Calculated properties

According to transition-state theory on optB88-vdW//r2SCAN+rVV10, HfCl4 adsorbed on a full inhibitor layer of butanoic acid (bound by nPrCOOH + NH2* → C4H7O2* + NH3; 4.3 per nm²), less one molecule per cell, on amorphous Si₃N₄ surface with 4.3 NH₂ nm⁻² and 4.3 NH nm⁻² (1.16 nm² surface unit cell) (remark: not checked against measurements; one patch of a glass that a learned potential made; the slab has a lower form; with estimated vibrations) has a Arrhenius activation energy of molecular desorption (250 °C) of 1.49 eV, a log10 of the rate constant of molecular desorption in s⁻¹ (150 °C) of 0.0, a log10 of the rate constant of molecular desorption in s⁻¹ (250 °C) of 3.4 and a log10 of the rate constant of molecular desorption in s⁻¹ (350 °C) of 5.7.
According to transition-state theory on optB88-vdW//r2SCAN+rVV10, bis(ethylcyclopentadienyl)ruthenium adsorbed on a full inhibitor layer of ethanol (bound by EtOH → C2H5O* + ½ H2; 5.9 per nm²), less one molecule per cell, on clean Mo(110) (1.54 nm² surface unit cell) (remark: not checked against measurements; the reference layer relaxed to a lower form; with estimated vibrations) has a Arrhenius activation energy of molecular desorption (250 °C) of 0.70 eV, a log10 of the rate constant of molecular desorption in s⁻¹ (150 °C) of 9.9, a log10 of the rate constant of molecular desorption in s⁻¹ (250 °C) of 11.5 and a log10 of the rate constant of molecular desorption in s⁻¹ (350 °C) of 12.6.
At the transition-state theory on r2SCAN+rVV10 level, hexanethiol adsorbed on a-SiO₂ with an OH site density of 4.1 sites/nm² (1.45 nm² surface unit cell) (remark: not checked against measurements; one patch of a glass that a learned potential made; the slab has a lower form) shows a Arrhenius activation energy of molecular desorption (250 °C) of 0.93 eV, a log10 of the prefactor of molecular desorption in s⁻¹ (250 °C) of 17.9, a log10 of the rate constant of molecular desorption in s⁻¹ (150 °C) of 6.9, a log10 of the rate constant of molecular desorption in s⁻¹ (250 °C) of 9.0, a log10 of the rate constant of molecular desorption in s⁻¹ (350 °C) of 10.4 and a log10 of the rate constant of molecular desorption in s⁻¹ (450 °C) of 11.4.
According to transition-state theory on r2SCAN+rVV10, bis(ethylcyclopentadienyl)ruthenium adsorbed on clean Ru(0001) (1.01 nm² surface unit cell) (remark: crowded by its periodic images; the adsorbed molecule has a nearly broken bond) has a Arrhenius activation energy of molecular desorption (250 °C) of 2.73 eV, a log10 of the prefactor of molecular desorption in s⁻¹ (250 °C) of 18.4, a log10 of the rate constant of molecular desorption in s⁻¹ (150 °C) of -14.2, a log10 of the rate constant of molecular desorption in s⁻¹ (250 °C) of -7.9, a log10 of the rate constant of molecular desorption in s⁻¹ (350 °C) of -3.7 and a log10 of the rate constant of molecular desorption in s⁻¹ (450 °C) of -0.7.
At the transition-state theory on rev-vdW-DF2//r2SCAN+rVV10 level, bis(cyclopentadienyl)dimethylhafnium adsorbed on amorphous HfO2 with 6.7 OH per nm² (1.19 nm² cell) (remark: not checked against measurements; one patch of a glass that a learned potential made) shows a Arrhenius activation energy of molecular desorption (250 °C) of 0.90 eV, a log10 of the rate constant of molecular desorption in s⁻¹ (150 °C) of 7.1, a log10 of the rate constant of molecular desorption in s⁻¹ (250 °C) of 9.1, a log10 of the rate constant of molecular desorption in s⁻¹ (350 °C) of 10.5 and a log10 of the rate constant of molecular desorption in s⁻¹ (450 °C) of 11.5.
At the transition-state theory on r2SCAN+rVV10 level, butanethiol adsorbed on clean Pt(111) (1.07 nm² surface unit cell) (remark: its electronic state is in doubt) shows a Arrhenius activation energy of molecular desorption (250 °C) of 1.92 eV, a log10 of the prefactor of molecular desorption in s⁻¹ (250 °C) of 18.0, a log10 of the rate constant of molecular desorption in s⁻¹ (150 °C) of -4.9, a log10 of the rate constant of molecular desorption in s⁻¹ (250 °C) of -0.5, a log10 of the rate constant of molecular desorption in s⁻¹ (350 °C) of 2.4 and a log10 of the rate constant of molecular desorption in s⁻¹ (450 °C) of 4.5.
According to transition-state theory on rev-vdW-DF2//r2SCAN+rVV10, bis(ethylcyclopentadienyl)ruthenium adsorbed on a full inhibitor layer of aniline (bound by aniline + OH* → C6H6N* + H2O; 4.2 per nm²), less one molecule per cell, on Cu₂O(100) model of the Cu native oxide, with 5.6 bridging OH sites per nm² (1.43 nm² surface unit cell) (remark: not checked against measurements; with estimated vibrations) has a Arrhenius activation energy of molecular desorption (250 °C) of 0.58 eV, a log10 of the rate constant of molecular desorption in s⁻¹ (150 °C) of 11.4 and a log10 of the rate constant of molecular desorption in s⁻¹ (250 °C) of 12.7.
At the transition-state theory on rev-vdW-DF2//r2SCAN+rVV10 level, bis(cyclopentadienyl)dihydridomolybdenum adsorbed on a full inhibitor layer of (dimethylamino)trimethylsilane (bound by SiMe3(NMe2) → SiC5H14N* + ½ H2; 2.0 per nm²), less one molecule per cell, on clean W(110) (1.48 nm² surface unit cell) (remark: not checked against measurements; with estimated vibrations) shows a Arrhenius activation energy of molecular desorption (250 °C) of 4.05 eV, a log10 of the rate constant of molecular desorption in s⁻¹ (150 °C) of -30.4, a log10 of the rate constant of molecular desorption in s⁻¹ (250 °C) of -21.1 and a log10 of the rate constant of molecular desorption in s⁻¹ (350 °C) of -14.9.
According to transition-state theory on optB88-vdW//r2SCAN+rVV10, methoxo(methyl)bis(methylcyclopentadienyl)hafnium adsorbed on a full inhibitor layer of acetic acid (bound by AcOH → C2H3O2* + ½ H2; 6.7 per nm²), less one molecule per cell, on clean Cu(111) (1.48 nm² surface unit cell) (remark: not checked against measurements; the inhibitors move aside, over an unknown barrier; with estimated vibrations) has a Arrhenius activation energy of molecular desorption (250 °C) of 0.78 eV, a log10 of the rate constant of molecular desorption in s⁻¹ (150 °C) of 9.4, a log10 of the rate constant of molecular desorption in s⁻¹ (250 °C) of 11.2 and a log10 of the rate constant of molecular desorption in s⁻¹ (350 °C) of 12.4.
According to transition-state theory on optB88-vdW//r2SCAN+rVV10, HfCl4 adsorbed on a full inhibitor layer of (dimethylamino)trimethylsilane (bound by SiMe3(NMe2) → SiC5H14N* + ½ H2; 2.0 per nm²), less one molecule per cell, on clean Co(0001) (1.47 nm² surface unit cell) (remark: not checked against measurements; with estimated vibrations) has a Arrhenius activation energy of molecular desorption (250 °C) of 2.30 eV, a log10 of the rate constant of molecular desorption in s⁻¹ (150 °C) of -10.0, a log10 of the rate constant of molecular desorption in s⁻¹ (250 °C) of -4.7 and a log10 of the rate constant of molecular desorption in s⁻¹ (350 °C) of -1.1.
At the transition-state theory on optB88-vdW//r2SCAN+rVV10 level, MoCl5 adsorbed on a full inhibitor layer of acetylacetone (enol) (bound by Hacac → C5H7O2* + H*; 2.6 per nm²), less one molecule per cell, on bare C54 TiSi₂(001) surface (1.57 nm² surface unit cell) (remark: not checked against measurements; the slab has a lower form; with estimated vibrations) shows a Arrhenius activation energy of molecular desorption (400 °C) of 5.36 eV, a log10 of the rate constant of molecular desorption in s⁻¹ (250 °C) of -32.3, a log10 of the rate constant of molecular desorption in s⁻¹ (400 °C) of -20.7 and a log10 of the rate constant of molecular desorption in s⁻¹ (550 °C) of -13.5.
At the transition-state theory on r2SCAN+rVV10 level, bis(ethylcyclopentadienyl)ruthenium adsorbed on a full inhibitor layer of butanal (bound by butanal → C4H7O* + ½ H2; 5.6 per nm²) on clean TiN(100) surface (1.78 nm² surface unit cell) (remark: not checked against measurements; with estimated vibrations) shows a Arrhenius activation energy of molecular desorption (250 °C) of 0.72 eV, a log10 of the prefactor of molecular desorption in s⁻¹ (250 °C) of 18.2, a log10 of the rate constant of molecular desorption in s⁻¹ (150 °C) of 9.6, a log10 of the rate constant of molecular desorption in s⁻¹ (250 °C) of 11.3 and a log10 of the rate constant of molecular desorption in s⁻¹ (350 °C) of 12.4.
At the transition-state theory on ωB97M-V//r2SCAN+rVV10 level, Mo(CO)6 adsorbed on a full inhibitor layer of acetylacetone (enol) (bound by Hacac + OH* → C5H7O2* + H2O; 3.6 per nm²), less one molecule per cell, on a-Al₂O₃ with an OH site density of 7.2 sites/nm² (1.11 nm² surface unit cell) (remark: not checked against measurements; one patch of a glass that a learned potential made; the slab has a lower form; with estimated vibrations) shows a Arrhenius activation energy of molecular desorption (250 °C) of 0.43 eV, a log10 of the rate constant of molecular desorption in s⁻¹ (150 °C) of 11.3, a log10 of the rate constant of molecular desorption in s⁻¹ (250 °C) of 12.3 and a log10 of the rate constant of molecular desorption in s⁻¹ (350 °C) of 13.0.
At the transition-state theory on rev-vdW-DF2//r2SCAN+rVV10 level, aniline adsorbed on a-Ta₂O₅ with an OH site density of 4.7 sites/nm² (1.27 nm² surface unit cell) (remark: not checked against measurements; one patch of a glass that a learned potential made; the slab has a lower form) shows a Arrhenius activation energy of molecular desorption (250 °C) of 1.22 eV, a log10 of the rate constant of molecular desorption in s⁻¹ (150 °C) of 3.5, a log10 of the rate constant of molecular desorption in s⁻¹ (250 °C) of 6.3, a log10 of the rate constant of molecular desorption in s⁻¹ (350 °C) of 8.2 and a log10 of the rate constant of molecular desorption in s⁻¹ (450 °C) of 9.5.
At the transition-state theory on r2SCAN+rVV10 level, bis(ethylcyclopentadienyl)ruthenium adsorbed on a full inhibitor layer of aniline (bound by aniline + OH* → C6H6N* + H2O; 2.7 per nm²), less one molecule per cell, on a-TiO₂ with an OH site density of 4.1 sites/nm² (1.46 nm² surface unit cell) (remark: not checked against measurements; one patch of a glass that a learned potential made; with estimated vibrations) shows a Arrhenius activation energy of molecular desorption (250 °C) of 1.02 eV, a log10 of the prefactor of molecular desorption in s⁻¹ (250 °C) of 18.2, a log10 of the rate constant of molecular desorption in s⁻¹ (150 °C) of 6.0, a log10 of the rate constant of molecular desorption in s⁻¹ (250 °C) of 8.4 and a log10 of the rate constant of molecular desorption in s⁻¹ (350 °C) of 10.0.